Computed values

With r2SCAN+rVV10//rev-vdW-DF2, we obtain for CH3OH* → CH3* + OH* on Ir(211) precovered with 12.8 F atoms/nm² (surface cell area 1.09 nm²) (remark: the same calculation in rev-vdW-DF2 missed its lab check on clean surfaces' barriers; the layer rearranges into a higher form than its reference, and a lower one may exist; the barrier may be far too high, as the path may not begin at the reactant's lowest pose) a reverse activation barrier from the separately adsorbed products of 1.66 eV.

Calculations on the reaction CH3OH* → CH3* + OH* on Ru(10-15) precovered with 5.9 C2H5 per nm² (1.35 nm² cell) with rev-vdW-DF2 (remark: this method missed its lab check on clean surfaces' barriers; the layer rearranges into a higher form than its reference, and a lower one may exist; the layer rearranges into a lower form than its reference; the layer has a lower arrangement that the search missed; the search may have missed a lower arrangement of the layer) yield a reverse activation barrier from the separately adsorbed products of 1.86 eV.